First-principles data

When a sheet of TiSe2 (R-3m) (3 layers) is calculated with optB88-vdW (remark: doubtful), the work function is 5.64 eV.

We ran r2SCAN on the (10-11) facet of Cu₆Pt (No. 166) (3.5 Å film) and found that its surface energy is 1.67 J/m2.

We ran HSE06 on InPd4Sb3 (Imm2) (remark: doubtful: it includes the strain energy of another functional's geometry) and found that its formation energy is -0.62 eV/atom.

When a neutral Se-on-S antisite (SeS) (next to 4 Mg) in Cd₃Mg₃S₂Se₄ (No. 156) (36-atom cell) is calculated with RS-DDH, the calculated widest gap near the Fermi level is 2.458 eV and the calculated gap between filled and empty levels is 2.458 eV.